DFT (PBEsol) predicts that the (110) surface plane of Hg₂K (Imma) (8.6 Å thick film) has a surface energy of 0.31 J/m².

r2SCAN meta-GGA gives the (100) surface plane of ferroelectric orthorhombic HfO₂ (7.8 Å thick film) (remark: doubtful: the cells may differ in a second way, such as a distortion that only some of them made, so their differences needn't come from the stated change) a surface energy of 1.54 J/m².

PET-OMAD-S (machine-learned potential) gives the (11-20) surface of Ti2NP (R-3m) (9.5 Å film) a surface energy of 1.86 J/m².

DFT (PBE) predicts that the (11-20) surface plane of HfSrCO (R3m) (6.9 Å thick film) has a surface energy of 1.18 J/m².